Calculated properties

moissanite-6H (SiC), P replacing Si, site 2b at 1/3 2/3 0.83, in the growth that favours it most by r2SCAN with HSE06 band edges (remark: further charges may be stable) => defect formation energy at the valence band maximum (q = +1) -1.42 eV, defect formation energy at the valence band maximum (q = 0) 1.42 eV